First-principles data

According to r2SCAN+D3(BJ), WSSe (P3m1) (P3m1 order with 33% unlike pairs) has an energy relative to the P3m1 order with 13% unlike pairs of -0.119 meV/atom.